[HSE06] Ba₅SbP₂ [Fmmm, orthorhombic], As atom occupying a P lattice site (As_P), on 1 of 8 sublattice sites: density of states within about 0.4 eV of the Fermi energy = 0.431 states/eV per atom
[r2SCAN] K₂AuBr₅ [C2/m, monoclinic] (remark: doubtful): me* = 0.26 m₀
[MS-PBEl] LaPdZnGe₂ [I4̄m2, tetragonal], (1 0 0)-oriented surface, t_film = 6.3 Å (remark: doubtful: the cell's symmetry or starting geometry may have kept it from a lower structure): electron work function = 3.9 eV
[PBEsol] Y₄Bi₃ [I4̄3d, cubic], neutral Y interstitial (Yᵢ), supercell of 28 atoms, under yttrium-rich conditions: defect formation energy = 3.0 eV